Computed values

half-Heusler SnCoTa, (110)-oriented surface, 8.3 Å thick film by PBEsol → work function 4.47 eV